Calculated properties

Formula	System	Theory	Remark	Free-surface segregation energy from an interstitial site in bulk Rh (negative if bound) (solute on the Si3N4 fracture surface) [eV]
N at the coincidence interface of Rh(111) with β-Si3N4(0001)	one solute atom per 1.56 nm², matched at 25:3 surface cells, rotated by 30°, Si3N4 strained by 2% and 2%	r2SCAN	not checked against measurements; an idealized interface, with no sites tried inside the Si3N4; the host has moments that may be an artifact; the fracture surfaces are metastable; includes a transfer of charge that parted faces wouldn't have	-0.57